First-principles data

When ZnRb6As2Te (R-3m, rhombohedral) is calculated with r²SCAN+rVV10, the magnetic moment is 0.00 μB per atom.
When Ag4FeIr3S8O32 (C2/m, monoclinic) is calculated with r2SCAN, the volume is 12.6 Å³ per atom.
We ran r2SCAN on Sn2CuPtNa2 (P21/m, monoclinic) and found that its formation energy is -0.32 eV per atom.
When the (213) surface of TiNbAl2 (I4/mmm) is calculated with r2SCAN, the work function is 4.09 eV.